First-principles data

monoclinic Cr₂NaF₆ in P2₁ | r2SCAN+U | energy of formation -2.9 eV/atom
orthorhombic AuLi₂As in Cmcm | r2SCAN meta-GGA | energy of formation -0.6 eV/atom